DFT results

At the r²SCAN+rVV10 level, the reaction Si-O + HCl → Si-Cl + H-O of one molecule with one Si-O bond in amorphous SiOCN with 11% H (modelled as Si40O40N18C10H14) (at one 1.6 Å bond picked as typical, with the attacked Si bonded to 4 O, and the leaving O to 2 Si at an angle of 142° to the bond) (remark: this method missed its lab check on reaction energies; the glass is a bond-switching model; the attacked bond doesn't fully break) shows a G(products) − G(reactants) at 25 °C with each gas at 1 bar of 2.09 eV, a G(products) − G(reactants) at 400 °C with each gas at 1 bar of 2.68 eV and a G(products) − G(reactants) at 900 °C with each gas at 1 bar of 3.45 eV.
At the r²SCAN+rVV10 level, the reaction Si-O + H2 → Si-H + H-O of one molecule with one Si-O bond in amorphous SiOₓ with x = 1.5 (modelled as Si44O66) (at one 1.66 Å bond picked for a low transition state, with the attacked Si bonded to 2 O and 2 Si, and the leaving O to 2 Si at an angle of 147° to the bond) (remark: this method missed its lab check on reaction energies; the glass is a bond-switching model) shows a G(products) − G(reactants) at 25 °C with each gas at 1 bar of 1.49 eV, a G(products) − G(reactants) at 400 °C with each gas at 1 bar of 1.95 eV and a G(products) − G(reactants) at 900 °C with each gas at 1 bar of 2.56 eV.
According to r²SCAN+rVV10, the reaction Ga-O + H2O → Ga-OH + H-O of one molecule with one Ga-O bond in glassy InGaZnO₄ (at one 2.13 Å bond picked for a low transition state, with the attacked Ga bonded to 5 O, and the leaving O to 2 Zn, 1 In and 1 Ga at angles of 93°, 121° and 129° to the bond) (remark: this method missed its lab check on reaction energies; a learned potential made the glass; other bonds change too; the search is unsure in glasses with a metal; the molecule falls apart with no barrier) has a G(products) − G(reactants) at 25 °C with each gas at 1 bar of 0.14 eV, a G(products) − G(reactants) at 400 °C with each gas at 1 bar of 0.83 eV and a G(products) − G(reactants) at 900 °C with each gas at 1 bar of 1.72 eV.
At the r²SCAN+rVV10 level, the reaction Se-Se + H2S → Se-SH + H-Se of one molecule with one Se-Se bond in amorphous GeSe2 (at one 2.36 Å bond picked as typical, with the attacked Se bonded to 1 Se and 1 Ge, and the leaving Se to 1 Ge and 1 Se at an angle of 98° to the bond) (remark: this method missed its lab check on reaction energies; a learned potential made the glass) shows a G(products) − G(reactants) at 25 °C with each gas at 1 bar of 0.83 eV, a G(products) − G(reactants) at 400 °C with each gas at 1 bar of 1.38 eV and a G(products) − G(reactants) at 900 °C with each gas at 1 bar of 2.06 eV.
According to r²SCAN+rVV10, the reaction Sn-O + H2O → Sn-OH + H-O of one molecule with one Sn-O bond in glassy SnO₂ (local geometry of one bond selected for a low transition state: length 2.05 Å, Sn–O–Sn angles involving it 106° and 126°, 5 O nearest neighbours at the attacked Sn, 3 Sn at the leaving O) (remark: this method missed its lab check on reaction energies; a learned potential made the glass; other bonds change too; the search is unsure in glasses with a metal; the attacked bond doesn't fully break) has a G(products) − G(reactants) at 25 °C with each gas at 1 bar of -0.35 eV, a G(products) − G(reactants) at 400 °C with each gas at 1 bar of 0.29 eV and a G(products) − G(reactants) at 900 °C with each gas at 1 bar of 1.12 eV.